Computed values

bcc W(110) / Si-terminated fluorite CoSi2(111) junction, written bottom/top, 12:7 surface unit cells matched, mismatch strain up to 1.4%, each crystal twisted by 24° from the previous one (close-packed rows); DFT-r2SCAN (remark: an idealized interface); d_int between the lower W and the upper CoSi2 2.07 Å; d_min(W–Si) across the lower W/upper CoSi2 interface 2.39 Å; d_min(W–Co) across the lower W/upper CoSi2 interface 2.73 Å
H_fcc/Ru(0001) at θ_H = 1, surface Ru atom (bonded to 4 H and 9 Ru; 0.1 Å above the adsorbate-free surface's top heavy atom) beside reacted Br2 (split into 2 × Br (on Ru)), 0.99 nm⁻² coverage; r2SCAN+rVV10 (remark: other products may be lower); length of the shortest ruthenium–hydrogen bond 1.59 Å; distance from Ru to its farthest bonded H neighbor 1.80 Å; minimum Ru–Ru bond length 2.68 Å; maximum Ru–Ru bond length 2.74 Å
Si(001)-(2×1), bare except at the reaction site, reaction Cl* + H* → HCl(g) (recombinative desorption) at neighbouring atoms of two dimers in one row (Si-Cl and Sn-H), lateral cell area of 2.36 nm²; transition-state theory on HSE06-D3(BJ)//r2SCAN+rVV10 (remark: r2SCAN+rVV10 missed its lab check on barriers; a state with two lone dangling bonds may have a lower, spin-polarized form; the saddle may be that of another motion); log10 of the rate constant in s⁻¹ at 400 °C 0.8; log10 of the rate constant in s⁻¹ at 600 °C 3.8; log10 of the rate constant in s⁻¹ at 800 °C 5.7; log10 of the rate constant in s⁻¹ at 1000 °C 7.0
one Mo atom on free-standing monolayer 1H-MoS2 with a vacancy of one Mo and three of its S neighbours (cut from the upper face); HSE06+rVV10 on r2SCAN+rVV10 geometries (remark: the same calculation in r2SCAN+rVV10 missed its lab check; a lower path may be missing); energy at the top of the pass-through barrier, relative to the atom far from the sheet -5.58 eV; energy relative to an adatom on the pristine sheet at the transition state for passing through -4.37 eV
solid GaF3 (R-3c), etch reaction GaF3(s) + C2H6(g) → GaF2(C2H5)(g) + HF(g); RPBE//r2SCAN+rVV10 (remark: only r2SCAN+rVV10 has a lab check's verdict); overall reaction energy, normalised to the number of atoms removed 1.69 eV
wurtzite-phase AlN in which phosphorus occupies 2.08% of the anion positions, relaxed lattice, Al48PN47 simulation cell; DFT (LDA) (remark: the same calculation in r2SCAN+rVV10 missed its lab check); ion-clamped dielectric constant perpendicular to c 4.57; optical dielectric constant along the c-axis 4.81
N2O adsorbed on dried amorphous SiO2, with strained, exposed Si and 1.4 free OH per nm², coverage 0.69 per nm², intact; r2SCAN+rVV10 (remark: one small patch, and a learned potential made the glass; the surface is metastable, as it has a lower form); surface preparation energy (distortion to the adsorption geometry) 0.02 eV; adsorbate deformation energy 0.00 eV; interaction energy between the deformed adsorbate and the deformed surface -0.37 eV; E_ads,nl (nonlocal dispersion part of the adsorption energy) -0.19 eV; zero-point energy change upon adsorption (ΔZPE) 0.03 eV; largest harmonic wavenumber of the adsorbed species 2355 cm^-1
gaseous [ZnHCl]2; PBE0-D3(BJ); magnitude of the dipole moment 0.01 D; orbital energy of the HOMO -8.43 eV; calculated energy difference between the LUMO and the HOMO 7.72 eV; E_ZPE 40.6 kJ mol⁻¹; S°_298 358 J/(mol K); harmonic vibrational frequency of the most intense IR band 1972 cm^-1